Task: estimate the r²SCAN molecular dynamics result for the recoil ejection of AlBr2 from the surface of (111) surface of aluminum, initially bare, with 10.9 bromine atoms added per square nanometer (kick along the outward normal to the group AlBr2 as a whole, which has 2 Al-Br bonds to the surface and whose Al lies 2.06 Å below the highest atom, 0.83 nm² cell at 0 K) (remark: not checked against measurements).
Answer: estimated outward kinetic energy of the ejected AlBr3 after a recoil of 2.272 eV 0.13 eV, estimated outward kinetic energy of the ejected AlBr3 after a recoil of 2.529 eV 0.14 eV, estimated outward kinetic energy of the ejected AlBr3 after a recoil of 2.713 eV 0.15 eV, estimated outward kinetic energy of the ejected AlBr3 after a recoil of 2.862 eV 0.06 eV and estimated outward kinetic energy of the ejected AlBr3 after a recoil of 4.77 eV 2.21 eV

Q: What does transition-state theory on rev-vdW-DF2//r²SCAN+rVV10 give for the reaction SiCl4 → SiCl3* + Cl* (dissociative adsorption) on uncovered Ge(100)-p(2×2) with buckled surface dimers (1.28 nm² cell) (remark: r2SCAN+rVV10 missed its lab check on barriers)?
A: The common logarithm of the rate constant in s⁻¹ for the adsorbed reactant to cross the barrier at 300 °C is 8.6 and the common logarithm of the rate constant in s⁻¹ for the adsorbed reactant to cross the barrier at 400 °C is 9.1.

Q: What does r²SCAN+rVV10 on rev-vdW-DF2 geometries give for an ordered monolayer of the amine C8H19N (R-NH2 → RNH2*, R = octyl) on clean (110) facet of RuO2 (3.4 molecules per nm², 2 per cell) (remark: this kind of calculation missed its lab check; r2SCAN+rVV10's magnetism here may be an artefact; such changes were mostly too negative; without spin, though the layer may be magnetic)?
A: The work function shift ΔΦ on coating is -1.85 eV.

Q: What does r2SCAN give for the As_O defect in HfZrO4 [No. 2] (an ordered alloy, on the 2i site with 1 Hf + 2 Zr + 1 O neighbours at a mean 2.20 Å)?
A: The μ_As in the PAW sphere at defect charge state q = +2 is 0.30 μB.